Simulation summary

MgO (Fm-3m), Ga on Mg's site next to Ga on Mg's site, charge +1, spin 1/2, about C2v symmetry, nucleus: Mg with 6 O at 2.05 to 2.13 Å, 4.32 Å from the atom with the most spin, mean of 2 alike | DFT-HSE06 (remark: this charge is never the stable one; the isotropic part lacks core polarization) | isotropic HFCC of magnesium-25 -6.87 MHz | b(²⁵Mg) = (A∥ − a)/2 -0.30 MHz
w-AlN, (Mg_Al–Hf_Al) defect complex, charge +1, spin 1/2, about Cs symmetry, nucleus: Mg with 4 N at 1.99 to 2.18 Å, part of the defect, 2.18 Å from the atom with the most spin | r²SCAN on HSE06 geometries (remark: the isotropic part lacks core polarization) | isotropic HFCC of magnesium-25 6.37 MHz | b(²⁵Mg) = (A∥ − a)/2 -1.93 MHz
4H-SiC, defect pair of a vanadium dopant on a Si site and a Mg dopant on a Si site, 4H polytype, charge -2, spin 1/2, on the quasi-cubic site of Si and the quasi-cubic site of Si, about C1 symmetry, nucleus: Mg with 4 C at 2.08 to 2.11 Å, part of the defect, 3.04 Å from the atom with the most spin | PBEsol on HSE06 geometries (remark: the isotropic part lacks core polarization) | isotropic HFCC of magnesium-25 0.67 MHz | b(²⁵Mg) = (A∥ − a)/2 0.22 MHz